Q: What does PBE+D3(BJ) give for Cl2 Li1 Na1 in R-3m (remark: doubtful: it includes the strain energy of another functional's geometry)?
A: The enthalpy of formation is -1.98 eV atom⁻¹.

Task: estimate the SCAN result for Au1 In1 Sb1 in Amm2 (remark: doubtful: it includes the strain energy of another functional's geometry).
Answer: enthalpy of formation -0.19 eV atom⁻¹

Q: What does r2SCAN meta-GGA give for a 2D form of Mo1 S1 Te3 W1 in C2/m (1 ML) (remark: doubtful: it includes the strain energy of another functional's geometry)?
A: The enthalpy of formation is -0.32 eV atom⁻¹.

Q: What does PET-MAD-S 1.6 (machine-learned potential) give for C1 Re2 in P63/mmc?
A: The enthalpy of formation is -0.12 eV atom⁻¹.

Task: estimate the DFT-LDA result for Mg1 O4 Si1 Zn1 in I212121 (remark: doubtful: it includes the strain energy of another functional's geometry).
Answer: enthalpy of formation -2.75 eV atom⁻¹

Task: estimate the GGA-PBEsol result for K2HfF6 in C2/c.
Answer: enthalpy of formation -3.43 eV atom⁻¹

Task: estimate the GGA-PBEsol result for corundum-type In2O3 in R-3c.
Answer: enthalpy of formation -1.66 eV atom⁻¹
Measurements on In2O3 (R-3c) find a formation enthalpy of -925.92 kJ/mol (α, 298 K).

Q: What does GGA-PBEsol give for Ge1 Si1 Ti1 V1 in Cm?
A: The enthalpy of formation is -0.42 eV atom⁻¹.

Task: estimate the LAK result for thallium(I) chloride (TlCl) in Fm-3m (remark: doubtful: it includes the strain energy of another functional's geometry).
Answer: enthalpy of formation -1.37 eV atom⁻¹
In the lab, TlCl (Pm-3m) shows a formation enthalpy of -48.6 kcal/mol (298 K).

Q: What does GGA-PBE give for CoNi2SiGe5 in Imm2?
A: The enthalpy of formation is -0.19 eV atom⁻¹.

Task: estimate the GGA-PBEsol result for O8 Si3 Zr1 in P2/m.
Answer: enthalpy of formation -2.85 eV atom⁻¹

Q: What does AM05 give for Ta3NbN4 in C2?
A: The enthalpy of formation is -1.44 eV atom⁻¹.

Q: What does DFT-LDA give for fergusonite yttrium niobate (remark: doubtful: it includes the strain energy of another functional's geometry)?
A: The enthalpy of formation is -3.59 eV atom⁻¹.

Q: What does SevenNet-0 (machine-learned potential) give for Hf3 N6 W2 Zr1 in R3?
A: The enthalpy of formation is -1.02 eV atom⁻¹.

Q: What does PET-OMAD-S (machine-learned potential) give for Cu1 K1 S4 Y2 in Cmcm?
A: The enthalpy of formation is -1.73 eV atom⁻¹.

Task: estimate the r2SCAN meta-GGA result for a 2D form of Ge2 Pb2 S1 Se2 Te1 (remark: doubtful: it includes the strain energy of another functional's geometry).
Answer: enthalpy of formation -0.25 eV atom⁻¹

Q: What does GGA-PBEsol give for Mg2Zn2Cd2SSe5 in P3m1 (remark: doubtful: it includes the strain energy of another functional's geometry)?
A: The enthalpy of formation is -0.79 eV atom⁻¹.

Q: What does r2SCAN meta-GGA give for Ge3 Pt6 Si1 in C2/m (remark: doubtful: it includes the strain energy of another functional's geometry)?
A: The enthalpy of formation is -0.48 eV atom⁻¹.

Q: What does DFT-LDA give for Si2 Ti1 W1 in P-6m2 (remark: doubtful: it includes the strain energy of another functional's geometry)?
A: The enthalpy of formation is -0.33 eV atom⁻¹.

Task: estimate the r2SCAN+D3(BJ) result for a 2D form of Br5 Cl1 Mg3 (remark: doubtful: it includes the strain energy of another functional's geometry).
Answer: enthalpy of formation -1.92 eV atom⁻¹

Task: estimate the MACE-MPA-0 (machine-learned potential) result for Mo3 Nb1 W2 in C2/m.
Answer: enthalpy of formation -0.06 eV atom⁻¹

Task: estimate the GGA-PBE result for C3 Ge2 Si5 in C2 (remark: doubtful: it includes the strain energy of another functional's geometry).
Answer: enthalpy of formation 0.14 eV atom⁻¹

Task: estimate the PBE+D3(BJ) result for Cd1 Mg2 O4 Zn1 in P3m1 (remark: doubtful: it includes the strain energy of another functional's geometry).
Answer: enthalpy of formation -1.94 eV atom⁻¹

Task: estimate the GGA-PBEsol result for Al1 Co4 Fe2 In1 in R-3m.
Answer: enthalpy of formation -0.13 eV atom⁻¹